Simulation summary

Crystal	Symmetry	Functional	Result
Cr1 Mn1 Ta4	P4/mmm	r2SCAN + SOC	magnetic anisotropy constant -0.53 MJ/m³; magnetic anisotropy energy -0.31 meV per magnetic atom
Co1 Lu3	Pnma	r2SCAN + SOC	magnetic anisotropy constant 0.23 MJ/m³; magnetic anisotropy energy 0.13 meV per magnetic atom
Al2 Mn1 O8 W1	Cmmm	r2SCAN + SOC	magnetic anisotropy constant 0.033 MJ/m³; magnetic anisotropy energy 0.024 meV per magnetic atom
Eu1 F6 La1 Na1	P3	r2SCAN + SOC	magnetic anisotropy constant -0.15 MJ/m³; magnetic anisotropy energy -0.12 meV per magnetic atom
Mn1 Nb1 Te4	P2/m	r2SCAN + SOC	magnetic anisotropy constant 0.95 MJ/m³; magnetic anisotropy energy 0.49 meV per magnetic atom; magnetic anisotropy field 8.2 T; magnetic hardness parameter 3.74; bound on the energy product 17 kJ/m³
Fe5Co2	C2/m	r2SCAN + SOC	magnetic anisotropy constant 0.091 MJ/m³; magnetic anisotropy energy 0.0065 meV per magnetic atom; magnetic anisotropy field 0.091 T; bound on the energy product 174 kJ/m³
Ni7 Y2	R-3m	r2SCAN + SOC	magnetic anisotropy constant -0.024 MJ/m³; magnetic anisotropy energy -0.0029 meV per magnetic atom
Cu1 Mn1 S2	P-4m2	r2SCAN + SOC	magnetic anisotropy constant -0.063 MJ/m³; magnetic anisotropy energy -0.030 meV per magnetic atom
HgIr2O6	C2/m	r2SCAN + SOC	magnetic anisotropy constant 5.72 MJ/m³; magnetic anisotropy energy 2.0 meV per magnetic atom
Fe2 Ni1 Pt1	I-4m2	r2SCAN + SOC	magnetic anisotropy constant 1.34 MJ/m³; magnetic anisotropy energy 0.14 meV per magnetic atom; magnetic anisotropy field 2.0 T; magnetic hardness parameter 0.77; bound on the energy product 565 kJ/m³
C18H34MnN4O14	P-1	r2SCAN + SOC	magnetic anisotropy constant 0.0029 MJ/m³; magnetic anisotropy energy 0.012 meV per magnetic atom
rhombohedral chromium(III) selenide	R-3	r2SCAN + SOC	magnetic anisotropy constant -0.055 MJ/m³; magnetic anisotropy energy -0.018 meV per magnetic atom
Fe1 K2 O8 P2	P-3	r2SCAN + SOC	magnetic anisotropy constant 0.25 MJ/m³; magnetic anisotropy energy 0.30 meV per magnetic atom
As4 Co3 Ni1	Pm	r2SCAN + SOC	magnetic anisotropy constant 0.12 MJ/m³; magnetic anisotropy energy 0.026 meV per magnetic atom; magnetic anisotropy field 1.4 T; magnetic hardness parameter 1.81; bound on the energy product 9 kJ/m³
Cu1 Fe1 N1 Ni2	P4/mmm	r2SCAN + SOC	magnetic anisotropy constant 0.13 MJ/m³; magnetic anisotropy energy 0.043 meV per magnetic atom
Al1 Fe2 Si1	P4/mmm	r2SCAN + SOC	magnetic anisotropy constant -0.013 MJ/m³; magnetic anisotropy energy -0.0017 meV per magnetic atom
Al3 Co7	C2/m	r2SCAN + SOC	magnetic anisotropy constant 0.060 MJ/m³; magnetic anisotropy energy 0.0061 meV per magnetic atom; magnetic anisotropy field 0.14 T; magnetic hardness parameter 0.25; bound on the energy product 104 kJ/m³
ordered CoIn0.5Ga0.5	P4/mmm	r2SCAN + SOC	magnetic anisotropy constant 0.50 MJ/m³; magnetic anisotropy energy 0.084 meV per magnetic atom
F6 In1 Mo1 Sr1	P-31c	r2SCAN + SOC	magnetic anisotropy constant 0.75 MJ/m³; magnetic anisotropy energy 0.79 meV per magnetic atom; magnetic anisotropy field 9.0 T; magnetic hardness parameter 4.65; bound on the energy product 9 kJ/m³
Mn2FeAl	Imm2	r2SCAN + SOC	magnetic anisotropy constant 0.32 MJ/m³; magnetic anisotropy energy 0.034 meV per magnetic atom
CoNi5	P4/mmm	r2SCAN + SOC	magnetic anisotropy constant 0.56 MJ/m³; magnetic anisotropy energy 0.037 meV per magnetic atom; magnetic anisotropy field 1.4 T; magnetic hardness parameter 0.80; bound on the energy product 218 kJ/m³
Ni1 S6 Ti3	P-31c	r2SCAN + SOC	magnetic anisotropy constant 0.012 MJ/m³; magnetic anisotropy energy 0.012 meV per magnetic atom
Fe1 Mn1	P4/mmm	r2SCAN + SOC	magnetic anisotropy constant 0.67 MJ/m³; magnetic anisotropy energy 0.053 meV per magnetic atom; magnetic anisotropy field 1.5 T; magnetic hardness parameter 0.80; bound on the energy product 263 kJ/m³
Ti2FeNiIr2Al2	P-4m2	r2SCAN + SOC	magnetic anisotropy constant 1.65 MJ/m³; magnetic anisotropy energy 1.1 meV per magnetic atom